compound  symmetry  theory  result
FeNi  P63/mmc  DFT-r2SCAN  ε″ (interband, 3 eV) 16; ε″ (interband, 5 eV) 6.0
Ba2Mg15Ag2  R-3m  DFT-r2SCAN  real part of the dielectric function at 633 nm -19; Im(ε) at 633 nm 18
ZrTiPdAu  #99  DFT-r2SCAN  magnitude of ms(Ti) with SOC 0.35 μ_B
MgSiSe3  P21/c  r2SCAN+rVV10 shifted to the HSE06 gap  static refractive index n(0) 2.39; high-frequency relative permittivity 5.70; real part of the complex refractive index at 589 nm 2.53; birefringence in the long-wavelength limit 0.051; birefringence value (Δn) at λ = 589 nm 0.075; Abbe number (νd) 12
Sc₄Pd₅Al  #123  DFT-r2SCAN  compression modulus 128 GPa
LaMg₆Zn₄  #187  DFT-r2SCAN  electronic density of states at the Fermi level N(EF) 0.26 per eV per atom
BaLa₂BeO₅  #14  DFT-r2SCAN  single-crystal elastic constant C46 3.6 GPa
Hf₃In₄  #127  DFT-r2SCAN  electron occupation of the 5d subshell per hafnium atom 3.1; centre of gravity of the occupied Hf 5d states with respect to the Fermi energy -1.85 eV; electron occupation of the 5s subshell per indium atom 1.1; centre of gravity of the occupied In 5s states with respect to the Fermi energy -6.00 eV; electron occupation of the 5p subshell per indium atom 2.1; centre of gravity of the occupied In 5p states with respect to the Fermi energy -3.08 eV